DFT results

crystal & space group & system & method & calculated bandgap [eV] \\
\hline
ordered AlP$_{0.75}$As$_{0.25}$ & Cm, monoclinic & - & PBE & 1.55 \\
Zr$_2$N & P4$_2$/mnm, tetragonal & (001) slab, 8.2 Å film & r2SCAN+rVV10 & 0.00 \\